Calculated properties

Calculations on antipolar orthorhombic (Pbca) HfO2 with Sn on 6.25% of the cation sites (clamped to the polar phase's (111) plane at -2% biaxial strain, in its own lowest orientation, one quasi-random Hf30Sn2O64 cell) with r2SCAN+rVV10 yield an effective coordination number of Sn of 6.8, a mean bond length around Sn of 2.111 Å, an effective coordination number of Hf of 6.8, a mean bond length around Hf of 2.120 Å, an effective coordination number of O of 3.4 and a mean bond length around O of 2.118 Å.
With r2SCAN+rVV10, we obtain for tetragonal (P42/nmc) ZrO$_{2}$ doped with 6.25 at.% Sn (cation basis) (on a (001) polar-phase template at -2% epitaxial strain, in its own energetically favored orientation, one Zr$_{30}$Sn$_{2}$O$_{64}$ quasirandom configuration) an effective coordination number of Sn of 5.5, a mean bond length around Sn of 2.056 Å, an effective coordination number of Zr of 6.5, a mean bond length around Zr of 2.143 Å, an effective coordination number of O of 3.2 and a mean bond length around O of 2.138 Å.